According to HSE12, rhombohedral Sb in R-3m (-1% biaxial strain in the (11-20) plane) has a lowest optical phonon frequency at Γ (imaginary shown as negative) of 131.7 cm^-1.
According to BEEF-vdW, ordered PtS0.5SeTe0.5 in P3m1 has a lowest optical phonon frequency at Γ (imaginary shown as negative) of 15.70 cm^-1.
At the LDA level, ordered In0.5Al0.5P0.75As0.25 in P-4m2 shows a lowest optical phonon frequency at Γ (imaginary shown as negative) of 50.52 cm^-1.
According to PBEsol, the Ti-Ni-In compound TiNiIn5 in P4/mmm has a lowest optical phonon frequency at Γ (imaginary shown as negative) of 74.75 cm^-1.
At the r2SCAN level, ordered Cs0.25Rb0.75HSe in P1 (-1% uniaxial strain along [100]) shows a lowest optical phonon frequency at Γ (imaginary shown as negative) of 26.12 cm^-1, an ε∞ (isotropic average) of 2.867 and a long-wavelength index of refraction (isotropic average) of 1.693.
At the MACE-MPA-0 (machine-learned potential) level, magnesium tin oxide (MgSnO3) in Cmcm shows a lowest optical phonon frequency at Γ (imaginary shown as negative) of -106.0 cm^-1.
At the PET-MAD-S 1.6 (machine-learned potential) level, ThSiSe in I4/mmm (+1.5% shear strain between [110] and [001]) shows a lowest optical phonon frequency at Γ (imaginary shown as negative) of -90.95 cm^-1.
According to PBEsol, ordered Ba0.25Ca0.75Pb2 in R32 has a lowest optical phonon frequency at Γ (imaginary shown as negative) of -57.80 cm^-1.
According to LDA, Se in C2/m (at 4 GPa) (remark: doubtful) has a lowest optical phonon frequency at Γ (imaginary shown as negative) of -70.26 cm^-1.
According to MACE-MPA-0 (machine-learned potential), Cd2HgZn3O6 in P3m1 (on the lattice of Mg2HgZn3O6) has a lowest optical phonon frequency at Γ (imaginary shown as negative) of -41.22 cm^-1.
According to PBEsol, LuNaP2O6 in R3 has a lowest optical phonon frequency at Γ (imaginary shown as negative) of 98.34 cm^-1, an ε∞ (isotropic average) of 4.599 and a long-wavelength index of refraction (isotropic average) of 2.144.
According to PBEsol, ordered In0.25Al0.75P0.5Sb0.5 in R3m (+0.5% biaxial strain in the (0001) plane) has a lowest optical phonon frequency at Γ (imaginary shown as negative) of 40.37 cm^-1.